DFT results

| formula | system | functional | remark | activation energy from the adsorbed state [eV] | transition-state level, with the zero of energy at the separated reactants [eV] |
|---|---|---|---|---|---|
| methylated amorphous SiO2 (a model of SiOCH), with 2.8 Si-CH3 and 1.4 OH per nm² | reaction O-H* + PCl3 → O-PCl2* + HCl, 1.45 nm² cell | optB88-vdW//r2SCAN+rVV10 | r2SCAN+rVV10 missed its lab check on barriers; one patch of a glass that a learned potential made; the slab may have a lower form | 1.38 | 0.68 |